The neutral As vacancy (V_{As}) (site 2 of 2) in In7PAs6 (R3, no. 146) (28 atoms per supercell, pure elements as reference) was studied in LDA (remark: doubtful: it includes the strain energy of another functional's geometry), where its defect formation enthalpy ΔHf equals 2.83 eV.

Within LDA, the neutral Co vacancy (V_{Co}) in TiNbCo4 (F-43m, no. 216) (24 atoms per supercell, pure elements as reference) is found to have a defect formation enthalpy ΔHf of 2.26 eV.